* Na3Ta12O31 (space group Pm): DFT-r2SCAN bulk modulus 182 GPa